Mo2VNb in Fm-3m, No. 225 by PET-MAD-S 1.6 (machine-learned potential) => longitudinal sound velocity v_l (polycrystalline) 5.116 km/s, transverse elastic wave velocity in the polycrystal 2.503 km/s, Debye characteristic temperature from elastic data 333.7 K